With PBE+D3(BJ), we obtain for the (0001) surface of SnO2 in P3121 (6.3 Å film) an electron affinity of 6.19 eV. Measurements on SnO2 (P42/mnm) find an electron affinity of 5 eV.
Calculations on a V_{Al}⁰ center (site 4 of 7) in Al7P6As in Cm, #8 (42-atom host supercell, chemical potentials taken from the elemental phases) with r2SCAN+rVV10 (remark: doubtful: it includes the strain energy of another functional's geometry) yield a formation energy of 5.49 eV.